Simulation summary

## β-Si₃N₄ (P6₃/m, #176), O dopant on a N site neighboring a Mg dopant on a Si site (O_N–Mg_Si), charge 0, spin 1/2, on the N site with 3 Si at a mean 1.74 Å, about C1 symmetry, nucleus: Si with 4 N at 1.72 to 1.74 Å, 1.74 Å from the atom with the most spin, the higher in isotropic coupling's size of 2 such
PBEsol on HSE06 geometries results
remark: the isotropic part lacks core polarization
²⁹Si isotropic hyperfine coupling constant: 20.0 MHz
silicon-29 dipolar hyperfine coupling constant (A∥ − A_iso)/2: 0.33 MHz

## diamond cubic Si, B substitutional neighboring an Al substitutional (B_Si–Al_Si), charge -1, spin 1/2, about C3v symmetry, nucleus: Si with 4 Si at 2.36 to 2.37 Å, 6.44 Å from the atom with the most spin, mean of 3 alike
DD-PBE0 on HSE06 geometries results
remark: probably depends on the cell's size; the isotropic part lacks core polarization
²⁹Si isotropic hyperfine coupling constant: -1.88 MHz
silicon-29 dipolar hyperfine coupling constant (A∥ − A_iso)/2: -1.85 MHz

## 4H-SiC (P6₃mc, #186), carbon divacancy (V_C–V_C), 4H polytype, charge +1, spin 1/2, on the hexagonal site of C and the quasi-cubic site of C, about Cs symmetry, nucleus: Si with 4 C at 1.88 to 1.92 Å, 3.09 Å from the atom with the most spin, mean of 2 alike
DFT-HSE06 results
remark: the isotropic part lacks core polarization
²⁹Si isotropic hyperfine coupling constant: -7.68 MHz
silicon-29 dipolar hyperfine coupling constant (A∥ − A_iso)/2: -0.99 MHz

## alpha-quartz SiO₂ (P3₂21, #154), N dopant on an O site (N_O), charge +1, spin 1, about C1 symmetry, nucleus: Si with 3 O at 1.58 to 1.59 Å and 1 N at 1.80 Å, 1.8 Å from the atom with the most spin
r2SCAN on HSE06 geometries results
remark: HSE06, which gave the structure, may spread the hole too far; the isotropic part lacks core polarization
²⁹Si isotropic hyperfine coupling constant: 25.9 MHz
silicon-29 dipolar hyperfine coupling constant (A∥ − A_iso)/2: -0.57 MHz

## zinc-blende SiGe (F-43m), P on Ge's site next to a vacancy of Si, an ordered alloy, charge -1, spin 1, about C3v symmetry, nucleus: Si with 4 Ge at 2.40 to 2.41 Å, 6.23 Å from the atom with the most spin, mean of 6 alike
PBEsol on HSE06 geometries results
remark: the ground state is unsure; the isotropic part lacks core polarization
²⁹Si isotropic hyperfine coupling constant: -5.42 MHz
silicon-29 dipolar hyperfine coupling constant (A∥ − A_iso)/2: -1.08 MHz

## Si₂N₂O (Cmc2₁, #36), H interstitial neighboring an Al dopant on a Si site (Hᵢ–Al_Si), charge -1, spin 1/2, about C1 symmetry, nucleus: Si with 1 O at 1.64 Å and 3 N at 1.68 to 1.74 Å, 3.1 Å from the atom with the most spin
r2SCAN on HSE06 geometries results
remark: this charge is never the stable one; the isotropic part lacks core polarization
²⁹Si isotropic hyperfine coupling constant: 1.77 MHz
silicon-29 dipolar hyperfine coupling constant (A∥ − A_iso)/2: -0.57 MHz